Simulation summary

We ran r²SCAN on Mg3HgTe4 in Amm2 (uniaxially strained by +2% along [001], zero transverse strain) and found that its calculated bandgap energy is 1.23 eV. We ran HSE06 on Sn2ZnMgAs4 in Pc (lattice parameters set to MgZnGe2As4 values) (remark: without LO-TO splitting) and found that its highest optical phonon frequency at Γ is 352 1/cm. When ZnCs2F5 in P4/mmm (-1% equibiaxial strain in (001)) is calculated with HSE06, the calculated bandgap energy is 0.00 eV. We ran PBEsol on Cr2Ti3Si2C7 in R3m and found that its formation energy from the elements is 0.08 eV atom⁻¹. As measured, unstrained PbSe (Fm-3m) has a zone-centre TO phonon of 5.4 meV (far-infrared reflection). We ran PBEsol on rock-salt lead(II) selenide in Fm-3m (under +1.8% shear between [001] and [110]) (remark: without LO-TO splitting) and found that its highest optical phonon frequency at Γ is 57 1/cm. When ZnLi2SiS2Te2 in C2 is calculated with B3LYP, the Debye temperature from elastic constants is 269.2 K. When Al3In4As2Sb5 in R3m (under uniaxial strain of +1% in the [0001] direction) is calculated with PBEsol, the atomic volume is 30.5 Å³/atom. We ran r²SCAN on Ag2LiCsTe2 in P-3m1 and found that its formation energy from the elements is -0.71 eV atom⁻¹. We ran vdW-DF2 on CdIn2F4 in I4/mmm and found that its electron band mass is 0.39 mₑ. When BaF2 (Fm-3m) is measured, the formation enthalpy is -1200 kJ/mol, or -4.146 eV/atom (298 K). When cubic BaF2 in Fm-3m (started as fluorite) is calculated with PET-MAD-S 1.6 (machine-learned potential), the formation energy from the elements is -4.23 eV atom⁻¹. When Sn2PtSrSi in I4mm is calculated with r²SCAN (remark: without LO-TO splitting), the highest optical phonon frequency at Γ is 357 1/cm. When SrZnGa in P63/mmc is calculated with HSE06 (remark: doubtful: it relaxed to a cell whose proportions differ from the given one's by over 8%), the frequency of the lowest Γ-point optical mode (negative values denote imaginary frequencies) is 44.79 1/cm. When Bi3Mg4K2Cs2Sb in I4mm is calculated with r2SCANh, the calculated bandgap energy is 1.34 eV. When CuTi2Ge in P4/mmm (-0.5% equibiaxial strain in (001)) is calculated with HSE06, the frequency of the lowest Γ-point optical mode (negative values denote imaginary frequencies) is 130.0 1/cm. When Ag3Zr2 in I4/mmm is calculated with PBEsol, the electronic density of states near the Fermi level (within about 0.2 eV) is 0.998 states/eV per atom, the stiffness matrix element C11 is 126.1 GPa, the stiffness matrix element C12 is 134.0 GPa, the stiffness matrix element C13 is 115.3 GPa, the stiffness matrix element C33 is 152.6 GPa and the stiffness matrix element C44 is 55.29 GPa. When HfBa2Se4 in I4/mmm (+1.5% equibiaxial strain in (001)) is calculated with PBEsol, the frequency of the lowest Γ-point optical mode (negative values denote imaginary frequencies) is -27.69 1/cm. When GaPtZr in P6_3/mmc (under uniaxial strain of +0.75% in the [11-20] direction) is calculated with HSE06, the electronic density of states near the Fermi level (within about 0.2 eV) is 0.485 states/eV per atom, the energy relative to the unstrained structure is 0.780 meV per atom and the σ (uniaxial, tension positive) is 1.668 GPa. When Ga2AlN2P in Imm2 (+1.6% biaxial strain in the (001) plane) is calculated with r2SCAN0, the calculated direct gap E_g,dir is 2.223 eV. When TiAuAl in F-43m is calculated with r²SCAN, the atomic volume is 18.6 Å³/atom. When CdZnK2STe2 in Cm is calculated with PET-OMAD-S (machine-learned potential), the G_VRH is 8.51 GPa, the Young's modulus E in the Hill approximation is 22.39 GPa, the highest Gamma-point phonon wavenumber of the calculated cell is 340.8 1/cm, the mixing enthalpy with respect to C2/m K2Cd2STe2 and C2/m K2Zn2STe2 is 5.286 meV per atom, the Voigt-Reuss-Hill Poisson ratio ν_VRH is 0.316 and the polycrystalline longitudinal sound velocity is 2.749 km/s. When MgCd2ZnSO3 in Pm (+1.6% uniaxial strain along [010]) is calculated with r²SCAN, the frequency of the lowest Γ-point optical mode (negative values denote imaginary frequencies) is 65.20 1/cm. When Al2Ga3InP6 in C222 is calculated with PBEsol, the reciprocal of the direction-averaged inverse hole effective mass is 0.269 mₑ, the G_VRH is 45.91 GPa, the Young's modulus E in the Hill approximation is 116.1 GPa, the Voigt-Reuss-Hill Poisson ratio ν_VRH is 0.264 and the theoretical Vickers hardness (H_v, empirical model) is 6.932 GPa. When Ag2MgSiSe2S2 in Pc is calculated with r²SCAN, the polycrystalline longitudinal sound velocity is 4.143 km/s, the polycrystalline transverse sound velocity is 1.907 km/s and the Debye temperature from elastic constants is 224.1 K. When Pt3Ag2 in P-3m1 is calculated with PET-MAD-S 1.6 (machine-learned potential), the atomic volume is 16.0 Å³/atom.